First-principles data

Nb4Ta2As3Sb3 (space group Cm) / DFT-r2SCAN / volume per atom: 19.4 A^3/atom
Hg3MgTe4 (space group P-43m) / r2SCAN0 / theoretical lowest direct bandgap: 1.518 eV
Sc2ZnSb4 (space group P-4m2), +0.8% biaxial strain in the (001) plane / DFT-PBEsol / volume per atom: 23.5 A^3/atom
β-MnNi, -1% uniaxial strain along [001] / WC / magnetization M: 2.14 μ_B/atom
titanium monosilicide (space group Cmmm), +1.5% uniaxial strain along [001] / DFT-r2SCAN / volume per atom: 14.4 A^3/atom
CuSrO6I (space group P-31c) / DFT-PBEsol (remark: doubtful: the average over energy may be far from the value at the Fermi level itself, and can even change the other way) / near-Fermi-level density of states (DOS, window half-width ≈ 0.4 eV): 0.555 states/eV per atom
PbSnBe2P4 (space group I-4) / PET-OMAD-S (machine-learned potential) / volume per atom: 20.0 A^3/atom
HfOSe (space group P4/nmm), -1.5% biaxial strain in the (110) plane / WC / theoretical lowest direct bandgap: 0.694 eV